Compound	Symmetry	System	Method	Remark	Result
RbVF4·2H2O	C2/c	(10-1) surface, ending in H over FHO	r²SCAN+U	-	moment within spheres of topmost atoms (V) 1.49 μB
Gd0.375Y0.625NbO4	C2/c	random alloy	r²SCAN	-	energy of formation -3.4 eV per atom
CsSbPo2	P21/c	Al on Sb's site, in the growth that favours it most	r²SCAN+rVV10 with HSE06 band edges	-	formation energy with Fermi level in mid gap 0.46 eV
CaY2ZrO6	R3	O vacancy, site 9b at 0.06 0.67 0.27	r²SCAN with HSE06 band edges	further charges may be stable	transition level above valence band (+2/+1) 3.27 eV; transition level below conduction band (+2/+1) 2.96 eV; transition level above valence band (+1/0) 4.43 eV; transition level below conduction band (+1/0) 1.80 eV; transition level above valence band (0/-1) 5.62 eV; transition level below conduction band (0/-1) 0.61 eV